crystal	case	method	remark	result
anti-aligned PtSe₂-on-GaSe bilayer in the AbbA AcB registry	bottom-up stacking notation, uppercase anions, strained into a commensurate 1×1 cell	HSE06-D3(BJ) on r2SCAN+rVV10 geometries	not checked against measurements; sensitive to the layer spacing, which this method didn't relax	relative stacking energy (AbbA BaC set to zero) 125.53 meV per unit cell
antiparallel bilayer of ZrSe2 on GaSe with its upper layer shifted 5/12 of the cell's long diagonal from AbbA AcB stacking	sites lettered from the bottom, anions in capitals, strained to a common lattice, AbbA BaC is at 1/3	r2SCAN+rVV10	not checked against measurements	relative stacking energy (AbbA BaC set to zero) 5.16 meV per unit cell; interlayer separation measured between the facing planes of atoms 3.307 Å; electrostatic potential step Δφ across the slab (vacuum above minus below) -50.2 mV